DFT results

## Sr2ZnMoO6 (I4/m), (112) surface, ending in 2 O over O
r²SCAN results
surface energy: 1.0 J/m²

## W₅Si₃ (101) surface (I4/mcm), top layer W, then Si
r²SCAN results
surface energy: 2.3 J/m²